Rb2Mn6O7 (P4_2/mnm, No. 136) by PBE+U → E_f -1.85 eV per atom
SiGeC4N8 (P-43m) by PET-OMAD-S (machine-learned potential) → E_f -0.02 eV per atom
MgCd2SeTe2 (P3m1, No. 156) by PET-MAD-S 1.6 (machine-learned potential) → E_f -0.81 eV per atom
Na3PS2Se2 (P21) by LAK (remark: doubtful: it includes the strain energy of another functional's geometry) → E_f -1.00 eV per atom
Li2TaOsO6 (R3, No. 146) by PBE → E_f -1.98 eV per atom
Ga6Se5S (Cm, No. 8) by LDA (remark: doubtful: it includes the strain energy of another functional's geometry) → E_f -0.57 eV per atom
CoFe (Fd-3m, No. 227) by PBE → E_f 0.06 eV per atom
Ag6GaBi (Pmm2, No. 25) by SevenNet-0 (machine-learned potential) → E_f 0.07 eV per atom
ordered GaP0.5As0.5 (Pmn2_1, No. 31) by LDA → E_f -0.36 eV per atom
NbCo2Al (P4/mmm) by PBE → E_f -0.36 eV per atom
ordered Si0.5Sn0.5 (Fm-3m, No. 225) by r²SCAN (remark: doubtful: it includes the strain energy of another functional's geometry) → E_f 0.44 eV per atom
Ba2TiMoO6 (P4/mmm, No. 123) by RPBE (remark: doubtful: it includes the strain energy of another functional's geometry) → E_f -2.51 eV per atom